First-principles data

[HSE06 on r2SCAN geometries] melt-quenched amorphous InGaZnO4 (quench rate 270 K/ps), H atom (neighbours Ga at 1.57 Å (which has 3 O), Ga at 2.03 Å (4 O); nearest O at 2.39 and 2.60 Å) at interstitial H (charge -1; as H on metal; nearest metals Ga at 1.6 Å, Ga at 2.0 Å, In at 2.6 Å, Zn at 3.5 Å and Zn at 3.5 Å) (remark: such values missed their lab check, which had only other elements; a learned potential made the glass; usually not the lowest form at this charge): ²H QCC (C_Q) = 0.077 MHz, η (EFG) = 0.26
[rev-vdW-DF2] Ir(C2H4)/Ir(111) adsorption system: shortest bond from adsorbate Ir to surface Ir = 2.45 angstrom, internal Ir-C bond length of the adsorbate = 2.12 angstrom, internal C-H bond length of the adsorbate = 1.09 angstrom, carbon–carbon bond length in the adsorbate = 1.43 angstrom
[HSE06-D3//r2SCAN+rVV10] ZrCl4 adsorbed on Si(111), with one Cl on each top Si atom, coverage 0.87 per nm², intact (remark: not checked against measurements): E_slab+ads − E_slab − E_ads,free = -0.46 eV
[scalar-relativistic ωB97M-V] isolated neutral Ag–Cs diatomic system, ΔE = E_pair − ΣE_atom, lowest electronic state identified (remark: not checked against measurements): pair potential V(r) at r = 0.8 Å = 722.0 eV, pair potential V(r) at r = 0.9 Å = 459.1 eV, pair potential V(r) at r = 1 Å = 289.2 eV, pair potential V(r) at r = 1.1 Å = 183.2 eV, pair potential V(r) at r = 1.2 Å = 117.6 eV, pair potential V(r) at r = 1.3 Å = 76.69 eV
[r²SCAN] amorphous In-Zn oxide (In:Zn = 1:2), O atom (bonded to 1 In and 3 Zn; 3.88 Å from the defect) at an O vacancy holding one H (charge +1; as H on metal; the missing O was bonded to 4 In; nearest metals In at 1.9 Å, In at 2.2 Å, In at 2.5 Å, Zn at 2.9 Å and In at 2.9 Å) (remark: not checked against measurements; a learned potential made the glass; without the cell's charged background, about 0.2 eV higher per unit of positive charge; with the core hole its sign may differ): O 1s XPS binding energy shift (initial-state approximation) referenced to the mean of all O sites in the defect-free film = 0.23 eV, initial-state O 1s core-level binding energy shift relative to the same atom in the defect-free structure = 0.07 eV
[r2SCAN-D4//ωB97X-D3(BJ)] gas-phase dissociative ionization e⁻ + EtPO3H2 → PO(OH)2 + C2H5⁺ + 2 e⁻, parent molecule: ethylphosphonic acid (remark: not checked against measurements): thermochemical onset at 0 K = 11.77 eV
[r2SCAN molecular dynamics] α-quartz SiO2(0001) with 9.7 geminal silanols per nm², then modified (added HF: 0.7 per nm²), recoil ejection of F from the surface, kick along the outward normal to the F atom, which has 1 F-Si bond to the surface and lies 2.44 Å below the highest atom, 1.44 nm² cell at 0 K (remark: not checked against measurements): critical recoil energy = 10.0 eV, recoil threshold energy normalised by the frozen-atom removal energy = 1.41
[harmonic transition-state theory on r2SCAN+rVV10//rev-vdW-DF2] bimolecular surface reaction of RuCl2(CO)3 and Si(CH3)3 adsorbates to RuCl(CO)3 and SiCl(CH3)3 adsorbates on the (0001) face of ruthenium (remark: the same calculation in rev-vdW-DF2 missed its lab check on barriers; an earlier saddle may be higher): log10 of the forward rate constant in site⁻¹ s⁻¹ at 200 °C and unit coverages = -4.7, log10 of the forward rate constant in site⁻¹ s⁻¹ at 300 °C and unit coverages = -1.8, log10 of the forward rate constant in site⁻¹ s⁻¹ at 400 °C and unit coverages = 0.3, log10 of the reverse reaction rate per site in s⁻¹ at unit coverages and 300 °C = 2.4
[LDA] Sc:HfO2 in the antipolar Pbca phase, 6.25 cation% Sc, with compensating V_O on 1.56% of O sites, film constrained in plane to the (001) net of the polar phase, biaxially strained by -3%, own lowest-energy orientation, alloy modeled by one Hf30Sc2O63 SQS (remark: not checked against measurements): short lattice constant of the pseudocubic cell = 4.827 angstrom, bpc (apc ≤ bpc ≤ cpc) = 5.019 angstrom, longest pseudocubic lattice parameter = 5.220 angstrom
[r2SCAN+rVV10] GaN (wurtzite), Zn content 16.7% and Ti content 16.7% of cation sites, (0001) film, +2% epitaxial strain, one Ga32Zn8Ti8N48 SQS supercell: mass density = 5.561 g/cm3, effective frequency of polar phonons polarised perpendicular to c = 505 1/cm, effective polar optical phonon frequency parallel to the c axis = 469 1/cm
[r2SCAN + T-matrix and Boltzmann transport] wurtzite gallium(III) nitride, N vacancy, defect charge +1, conc. 1E20 cm-3, w/o free-carrier scattering, directional avg. (remark: this method missed its lab check on dopants that give free carriers; the defect's scattering is probably a little low; a lower structure may have been missed; this charge state may not be the stable one): phonon thermal conductivity at 200 K = 134 W/(m·K), phonon thermal conductivity at 400 K = 74.4 W/(m·K), phonon thermal conductivity at 600 K = 54.7 W/(m·K)
[r2SCAN+rVV10] amorphous Si3N4 with surface densities of 4.3 NH2 and 4.3 NH per nm², reaction N-H* + Ru(EtCp)2 → N-Ru(EtCp)* + EtCpH (Ru(EtCp)2 = bis(ethylcyclopentadienyl)ruthenium) at a full inhibitor layer of 1,2,4-triazole (bound by triazole + NH2* → C2H2N3* + NH3; 3.4 per nm²), simulation cell cross-section 1.16 nm² (remark: not checked against measurements; its edge-sharing tetrahedra may be unusually reactive; one patch of a glass that a learned potential made; the slab has a lower form): transition-state energy relative to the separated reactants = 2.36 eV, activation barrier from the adsorbed state = 3.24 eV, shift of the transition-state energy by the inhibitor, inhibited less uninhibited surface, each at its best site = 0.74 eV, energy change of reaction from isolated reactants to adsorbed products = 1.14 eV, ΔE_rxn (separated reactants → separated products) = 2.08 eV
[PBEsol ΔSCF on r2SCAN+rVV10 geometries] hydroxylated m-HfO2(-111) with terminal and bridging OH coverages of 2.3 and 2.3 nm⁻², surface Hf atom (bonded to 6 O and H, and to C of the adsorbate; 1.5 Å below the adsorbate-free surface's top heavy atom; one of 2 alike) beside intact adsorbed AlMe3, surface coverage 0.76 nm⁻² (remark: its lab check passed, but had no case like this; its calibration, in a metal, may not carry over; less sure for a transition metal in a compound): Hf 4f7/2 binding energy (referenced to the vacuum level of the adsorbate-free surface, calibrated to one measured line) = 20.98 eV
[DLPNO-CCSD(T)/CBS//B3LYP-D4 plus ωB97M-V/SMD solvation] wet-etch step in which HF in water breaks the Si-Sn bond of the SiGeSn cluster model SiH3-SnH3, with 3 extra explicit water molecules and 1 M etchant, via an associative route (remark: this method missed its lab check; rough, as its top isn't a saddle): Gibbs energy of activation at 25 °C taken as the largest increase from the reactants or any preceding minimum = 84.2 kJ/mol, log10 of the reaction rate per bond in 1/s from the Eyring equation at 25 °C with 1 M etchant = -2.0
[r2SCAN with HSE06 band edges] ordered Hf0.5Zr0.5O2 (P2_1), P incorporated on the Zr sublattice (PZr), atomically ordered alloy (remark: the host's gap may be too narrow; this method missed its lab check): charge-state transition level (+/-) referenced to the VBM = 3.25 eV, charge-state transition level (+/-) under the CBM = 2.46 eV
[DD-PBE0 on HSE06 geometries] α-aluminum oxide (R-3c), Sn incorporated on the Al sublattice (SnAl), charge 0, spin 1/2, about C3 symmetry, nucleus: Al with 6 O at 1.85 to 1.97 Å, 3.67 Å from the atom with the most spin, mean of 3 alike (remark: this charge is never the stable one): ²⁷Al quadrupolar coupling constant = 2.32 MHz, integrated spin magnetization in the atom's Voronoi volume = 0.001 electrons
[LAK + defect scattering theory] copper dialuminide (I4/mcm), Rh incorporated on the Al sublattice (RhAl) (remark: not checked against measurements): Tr(Δρ0)/(3c) (c → 0) = 12.5 μΩ cm per at.%
[RPBE//rev-vdW-DF2] CH3CHCHC(CH3)O adspecies on the Al termination of RuAl(100) (remark: the same calculation in rev-vdW-DF2 missed its lab check): chemisorption or physisorption energy (negative if bound) = -1.60 eV, E_form (ref. CH4(g), H2O(g), H2(g)) = 4.36 eV
[unimolecular rate theory on CCSD(T)//PBE0-D3(BJ)] gaseous CH3NCH2, 10 Pa in a N2 background of 100 Pa (remark: the same calculation in ωB97M-V missed its lab check on main-group rates; faster routes may be missing): log10 of the upper limit to the total single-step unimolecular decomposition rate in s⁻¹ at 100 °C = -24.9, log10 of the upper limit to the total single-step unimolecular decomposition rate in s⁻¹ at 200 °C = -16.4, log10 of the upper limit to the total single-step unimolecular decomposition rate in s⁻¹ at 300 °C = -10.9, log10 of the upper limit to the total single-step unimolecular decomposition rate in s⁻¹ at 400 °C = -7.2, lower bound on decomposition temperature T_dec, defined by a total one-step unimolecular rate of 0.01 s⁻¹ = 620 °C
[ωB97M-V//ωB97X-D3(BJ)] gaseous TeO2, name: tellurium dioxide: proportion of O 2p character in the vertically ionised molecular orbital = 90 %, proportion of Te 5s character in the vertically ionised molecular orbital = 4 %, root-mean-square orbital radius r_rms of the electron removed by vertical ionization = 1.4 angstrom
[LDA] polar orthorhombic HfO2 with Sn substituting for 18.8% of the cations, fully relaxed at zero stress, one Hf26Sn6O64 special quasirandom structure, uniform switching path that exchanges the polar and spacer layers (remark: the same calculation in r2SCAN+rVV10 missed its lab check; real films switch at far lower fields): homogeneous-switching coercive field from the path's steepest slope, forward = 12.0 MV/cm, intrinsic coercive field from max. dE/dP along the path, backward switching = 12.3 MV/cm
[binary-encounter-Bethe (BEB) theory on Hartree-Fock orbitals with an ωB97M-V threshold] gaseous CCl2Br, name: bromodichloromethyl radical (remark: not checked against measurements): ⟨σ_ion v⟩ for Maxwellian electrons at kT_e = 2 eV = 3.1e-16 m³/s, ⟨σ_ion v⟩ for Maxwellian electrons at kT_e = 3 eV = 2.4e-15 m³/s, ⟨σ_ion v⟩ for Maxwellian electrons at kT_e = 5 eV = 1.5e-14 m³/s, ⟨σ_ion v⟩ for Maxwellian electrons at kT_e = 10 eV = 8.1e-14 m³/s
[r²SCAN] amorphous 10:1:1 indium-gallium-zinc oxide, In atom (bonded to 6 O; to 5 O without the defect; 3.73 Å from the defect) at an O vacancy (charge 0; the missing O was bonded to 3 In; nearest metals In at 1.7 Å, In at 2.1 Å, In at 2.1 Å, In at 3.1 Å and In at 3.6 Å) (remark: not checked against measurements; a learned potential made the glass; with the core hole its sign may differ): In 1s XPS binding energy shift (initial-state approximation) referenced to the mean of all In sites in the defect-free film = 0.08 eV, initial-state In 1s core-level binding energy shift relative to the same atom in the defect-free structure = 0.01 eV
[optB88-vdW//rev-vdW-DF2] splitting of SiHOC(CH3)(CHC(CH3)(O))* on Rh(111) into co-product adsorbates acetylacetonate (acac*) and SiH*, acac: acetylacetonate (remark: not checked against measurements): reaction energy relative to isolated adsorbed species, without coadsorbate interactions = 0.36 eV
[rev-vdW-DF2] Ti(CH3)2Cp adsorbed on Si/Ti-terminated C54-TiSi2(131) (axes a < b < c): shortest Ti–Si bond length between adsorbate and surface = 2.59 angstrom, shortest bond from adsorbate Ti to surface Ti = 2.96 angstrom, shortest C–Ti bond length between adsorbate and surface = 2.24 angstrom, shortest H–Ti bond length between adsorbate and surface = 2.04 angstrom, shortest C–Si bond length between adsorbate and surface = 1.97 angstrom, maximum Ti-C bond length within the adsorbate = 2.57 angstrom
[r²SCAN] amorphous 1:3:6 indium-gallium-zinc oxide, O atom (neighbours Ga at 1.84 Å (which has 4 O), Zn at 2.00 Å (4 O), Zn at 2.03 Å (4 O), Zn at 2.04 Å (5 O)), no defects, quench #1 (remark: not checked against measurements; a learned potential made the glass): O 1s XPS binding energy shift (initial-state approximation) referenced to the mean of all O sites in the defect-free film = -0.02 eV
[HSE06 on r2SCAN geometries] amorphous 1:1:4 indium-gallium-zinc oxide, O atom (bonded to 1 Ga and 2 Zn; 3.94 Å from the defect) at an O vacancy (charge +2; the missing O was bonded to 1 In and 3 Zn; nearest metals Zn at 1.9 Å, Zn at 2.1 Å, In at 2.2 Å, Zn at 2.5 Å and Zn at 3.6 Å) (remark: such values missed their lab check; a learned potential made the glass): C_Q (e²qQ/h) of ¹⁷O = 5.22 MHz
[r²SCAN] zinc-blende silicon carbide: carbon–silicon distance for the 4 closest silicon neighbors = 1.89 angstrom, spring constant along the C–Si axis for each of the 4 nearest Si atoms = 10.0 eV/Å²
[r2SCAN+rVV10] PCl3 on an otherwise clean Cu(111) surface, non-dissociative adsorption, θ = 1.14 nm⁻² (remark: at best metastable, as a reacted form is lower in r2SCAN+rVV10): deformation energy of the surface = 0.02 eV, deformation energy of the adsorbate = 0.00 eV, adsorbate-slab interaction energy, excluding deformation energies = -1.18 eV, non-local dispersion part of the adsorption energy = -0.44 eV, change in vibrational zero-point energy (ZPE) due to adsorption = 0.01 eV, highest harmonic wavenumber of the adsorbate = 465 1/cm
[DD-PBE0 on r2SCAN geometries] amorphous WO3 with one added Li atom, total charge +1, sample mean over the set of cells (remark: not checked against measurements; a learned potential made the glass): Em for migration 10 Å away from the lowest-energy site = 0.97 eV
[PBEsol] polar orthorhombic (Pca21) ZrO2 with Be on 6.25% of the cation sites and compensating vacancies on 3.12% of the O sites, cell and ions relaxed to zero stress, single Zr30Be2O62 SQS cell, single-domain state, 1 along the long axis, 3 along P measured from the fluorite phase (remark: not checked against measurements): second-order elastic constant C11 = 328 GPa, second-order elastic constant C22 = 334 GPa, second-order elastic constant C33 = 335 GPa, second-order elastic constant C23 = 115 GPa, second-order elastic constant C13 = 101 GPa, second-order elastic constant C12 = 127 GPa
[HSE06 on r2SCAN geometries] amorphous In2O3, O atom (bonded to 3 In at 2.07 to 2.22 Å), defect-free, quenched sample 3 (remark: such values missed their lab check; a learned potential made the glass): C_Q (e²qQ/h) of ¹⁷O = 4.19 MHz